First-principles data

a-InGaO (In:Ga = 3:1), In atom (bonded to 5 O at 2.07 to 2.13 Å), pristine, quenched model 1 by DFT (r2SCAN) (remark: such values missed their lab check, which had only other elements; a learned potential made the glass) => quadrupole coupling C_Q of ¹¹⁵In -73 MHz, field-gradient asymmetry η 0.80
amorphous In-Ga-Zn oxide (In:Ga:Zn = 2:2:1), In atom (bonded to 5 O at 2.05 to 2.31 Å), defect-free, quenched sample 5 by r2SCAN with semicore states (remark: such values missed their lab check, which had only other elements; a learned potential made the glass) => quadrupole coupling C_Q of ¹¹⁵In -360 MHz
amorphous 3:1:2 indium-gallium-zinc oxide, In atom (bonded to 6 O at 2.14 to 2.32 Å), pristine, quenched model 6 by HSE06 on r2SCAN geometries (remark: such values missed their lab check, which had only other elements; a learned potential made the glass) => quadrupole coupling C_Q of ¹¹⁵In -136 MHz
amorphous InGaZnO<sub>4</sub> with a low mass density of 5.53 g cm⁻³, In atom (bonded to 5 O; to 6 O without the defect; 2.30 Å from the defect) at an O vacancy (charge 0; the missing O was bonded to 3 In; nearest metals In at 1.8 Å, In at 2.3 Å, In at 2.3 Å, Ga at 3.6 Å and Zn at 3.6 Å) by HSE06 on r2SCAN geometries (remark: such values missed their lab check, which had only other elements; a learned potential made the glass) => quadrupole coupling C_Q of ¹¹⁵In -255 MHz